Co2NiAl (Pmmm), on the lattice of Co2PtAl
functional: GGA-PBEsol
density of electronic states g(E) within roughly 0.2 eV on either side of the Fermi level: 1.454 states/eV per atom
mean Fermi velocity ⟨v$_F$⟩: 1.849 10⁵ m/s
near-E$_F$ spin polarization: -73.32 %
largest on-site spin moment: 1.243 Bohr magnetons
isotropically averaged Drude plasma energy: 4.850 eV
ρ × λ (directional average): 8.107 10⁻¹⁶ Ω m²

FeCoPd (P3m1, no. 156)
functional: GGA-PBEsol
unit-cell parameter a: 2.631 Å
cell length c: 6.180 Å
ρ: 9.918 g/cm3
average distance from each atom to its closest neighbor: 2.484 Å

Al2 Ga1 In1 N12 Sc8 (P1̄)
functional: GGA-PBE
unit-cell parameter a: 6.317 Å
b lattice parameter: 6.318 Å
cell length c: 8.245 Å
ρ: 4.828 g/cm3
average distance from each atom to its closest neighbor: 2.185 Å
minimum first-shell coordination distance d$_{min}$ of Ga: 2.188 Å

ordered Ga$_{0.75}$Al$_{0.25}$P (Amm2, no. 38), under biaxial strain of +0.75% in the (001) plane
functional: GGA-PBEsol
softest optical mode frequency at q = 0 (negative if unstable): 73.63 cm⁻¹
average electronic part of the relative permittivity: 10.10
long-wavelength index of refraction (isotropic average): 3.178